Formula	System	Functional	Remark	QCC C_Q for Zn-67 [MHz]
amorphous InGaZnO4 (cooled at 3 K/ps)	Zn atom (bonded to 4 O at 1.92 to 2.02 Å), defect-free, quenched sample 3	LAK on r²SCAN geometries	such values missed their lab check; a learned potential made the glass	26.1